Simulation summary

crystal; method; remark; result
a-Zr0.84Y0.16O1.92; r2SCAN with HSE06's shift; a learned potential made the glass; "calculated Tauc band gap 5.11 eV; refractive index at 633 nm 2.157"
a-AlMgHfOxNy (Al:Mg:Hf = 78:15:7, O:N = 72:28); r2SCAN+rVV10; a learned potential made the glass; "mass density (ρ) 3.659 g/cm³; E 162 GPa; mean coordination of the cations 4.42; average distance between bonded atoms 1.890 Å; energy of formation -2.64 eV atom⁻¹"
a-Ti0.63Hf0.2La0.17O1.915; r²SCAN; a learned potential made the glass; low-frequency dielectric constant 25.6
Ni0.51Al0.25W0.24 metallic glass; r²SCAN; a learned potential made the glass; "mass density (ρ) 10.52 g/cm³; mean coordination number 12.3; average distance between bonded atoms 2.615 Å; energy of formation -0.112 eV atom⁻¹"
amorphous Ge34Sb13S30Te23; r2SCAN+rVV10; a learned potential made the glass; "mass density (ρ) 4.697 g/cm³; E 28.0 GPa; mean coordination number 2.83; average distance between bonded atoms 2.547 Å; energy of formation -0.0845 eV atom⁻¹"
a-SiAlOxNy (Si:Al = 63:37, O:N = 71:29); r2SCAN+rVV10; a learned potential made the glass; "mass density (ρ) 2.785 g/cm³; E 136 GPa; mean coordination of the cations 4.11; average distance between bonded atoms 1.731 Å; energy of formation -2.42 eV atom⁻¹"
a-Ge0.32Te0.58Se0.1; r2SCAN+rVV10; a learned potential made the glass; "mass density (ρ) 5.228 g/cm³; E 20.8 GPa; mean coordination number 2.70; average distance between bonded atoms 2.634 Å; energy of formation 0.0229 eV atom⁻¹"
amorphous Hf36La36Ta28 oxide; r²SCAN; a learned potential made the glass; low-frequency dielectric constant 20.9
a-Hf0.78Zr0.22Ox; r2SCAN with HSE06's shift; a learned potential made the glass; "calculated Tauc band gap 5.23 eV; refractive index at 633 nm 2.129"
a-AlZrSiOxNy (Al:Zr:Si = 64:24:12, O:N = 61:39); r2SCAN with HSE06's shift; a learned potential made the glass; "calculated Tauc band gap 3.92 eV; refractive index at 633 nm 2.024"
non-crystalline HfTaOx (Hf:Ta = 95:5); r2SCAN with HSE06's shift; a learned potential made the glass; "calculated Tauc band gap 5.36 eV; refractive index at 633 nm 2.096"
amorphous Si32Te53S15; r2SCAN with HSE06's shift; a learned potential made the glass; refractive index at 1550 nm 2.628